Relaxed structures from a DFT study of the aqueous cleavage of the Cd-Se bond of Cd(OH)(H2O)2-SeH (a cluster model of CdSe) by HF; 3 further explicit waters

They can include metastable forms and fragments. Learned potentials proposed many of the starting structures.

The reactants' complex (1 Cd, 1 F, 13 H, 6 O and 1 Se atoms, singlet), relaxed in B3LYP-D4 in a continuum of water:
22
pbc="F F F"
O -1.377 1.799 -0.149
Cd 0.847 1.753 0.412
O 1.59 0.138 -0.982
O 0.387 0.347 2.187
Se 2.113 3.941 0.772
F -2.13 -0.523 -0.838
O 1.668 -2.217 0.36
O -0.376 -0.397 -2.74
O -0.921 -1.705 1.073
H -1.713 0.891 -0.442
H 0.905 -0.051 -1.682
H 1.694 -0.724 -0.497
H -0.154 0.797 2.854
H -0.158 -0.424 1.866
H 1.058 4.487 1.645
H -1.554 2.405 -0.885
H 0.715 -2.194 0.617
H 1.756 -2.976 -0.235
H -1.099 -0.517 -2.062
H -0.271 -1.261 -3.166
H -1.527 -2.272 1.572
H -1.452 -1.296 0.321

The products' complex (1 Cd, 1 F, 13 H, 6 O and 1 Se atoms, singlet), relaxed in B3LYP-D4 in a continuum of water:
22
pbc="F F F"
O 1.722 1.668 -1.119
Cd 0.454 0 -0.213
O 1.273 -1.433 -1.84
O -1.695 -0.397 -0.932
Se -0.073 -4.175 -0.596
F -0.235 1.332 1.411
O -2.804 0.858 1.167
O 1.172 3.456 0.804
O 1.036 -1.677 1.242
H 2.657 1.422 -1.196
H 0.922 -1.226 -2.721
H 0.891 -2.323 -1.604
H -1.86 -1.355 -0.925
H -2.281 -0.007 -0.227
H -1.435 -3.607 -0.633
H -1.875 1.155 1.359
H -3.297 1.667 0.962
H 1.683 2.431 -0.479
H 1.867 3.613 1.461
H 0.613 2.725 1.179
H 0.711 -2.516 0.812
H 0.555 -1.612 2.084

An intermediate (1 Cd, 1 F, 13 H, 6 O and 1 Se atoms, singlet), relaxed in B3LYP-D4 in a continuum of water:
22
pbc="F F F"
O 1.494 -2.312 0.049
Cd 1.414 -0.207 -0.957
O -0.167 2.988 0.385
O -0.784 -0.594 -1.443
Se 3.131 0.631 -2.642
F 1.091 0.768 0.988
O -0.779 -0.333 2.452
O -1.143 -2.309 0.672
O -2.081 1.738 -1.1
H 0.556 -2.518 0.294
H 0.366 2.187 0.635
H 0.432 3.537 -0.141
H -1.306 0.247 -1.332
H -1.106 -1.22 -0.753
H 4.051 1.084 -1.582
H 1.766 -3.005 -0.573
H -0.04 0.098 1.945
H -0.391 -0.593 3.301
H -1.107 -1.664 1.429
H -1.779 -2.999 0.915
H -1.408 2.271 -0.602
H -2.209 2.206 -1.939

The products' complex (1 Cd, 1 F, 13 H, 6 O and 1 Se atoms, singlet), relaxed in B3LYP-D4 in a continuum of water:
22
pbc="F F F"
O 1.611 1.33 -1.166
Cd 0.239 0.037 0.237
O 0.597 -1.797 -1.183
O -1.667 0.26 -1.17
Se -2.387 -3.274 -0.901
F -0.233 1.768 1.488
O 2.178 -0.587 1.442
O 0.929 3.61 0.108
O -1.032 -1.455 1.553
H 1.293 1.318 -2.083
H -0.262 -2.295 -1.191
H 1.245 -2.416 -0.811
H -2.052 -0.64 -1.186
H -2.351 0.818 -0.764
H -3.286 -2.389 -1.667
H 2.866 0.098 1.389
H 1.995 -0.684 2.39
H 1.469 2.26 -0.842
H 1.633 4.026 0.628
H 0.462 2.986 0.736
H -1.558 -1.984 0.9
H -1.69 -0.988 2.093

The reactants' complex (1 Cd, 1 F, 13 H, 6 O and 1 Se atoms, singlet), relaxed in B3LYP-D4 in a continuum of water:
22
pbc="F F F"
O -0.099 -0.263 1.978
Cd 0.367 0.891 -0.073
O 0.751 -1.32 -0.8
O -1.829 0.469 -0.958
Se 0.133 3.393 0.679
F -1.677 -2.096 -1.087
O 2.768 0.659 0.38
O 1.031 1.315 -2.41
O -1.902 -2.206 1.484
H -0.769 -0.988 1.842
H 1.21 -1.313 -1.653
H -0.154 -1.717 -0.977
H -1.888 -0.528 -1.033
H -2.501 0.726 -0.308
H 1.138 3.255 1.75
H -0.518 0.364 2.588
H 2.929 -0.076 0.993
H 3.069 1.449 0.858
H 0.32 1.039 -3.012
H 1.091 2.277 -2.527
H -1.848 -2.251 0.487
H -1.622 -3.079 1.799
